Simulation summary

## H interstitial near the Ge(001) interface with SiO2, 7.2 Å into Ge, measured from interface 2, 2 Ge bonds (q = +1), 1 Ge bonds (q = -1)
HSE06 hybrid DFT results
remark: one site in one model; a metastable level; this method missed its lab check
ε_vert(+1→0) − E_V(Ge): 0.53 eV
reorganization energy in the final charge state, q = +1 → 0: 0.07 eV
ε_vert(0→+1) − E_V(Ge): 0.39 eV
reorganization energy in the final charge state, q = 0 → +1: 0.07 eV
mass-weighted atomic displacement on charge capture or emission, ΔQ (+1/0): 1.9 amu^½ Å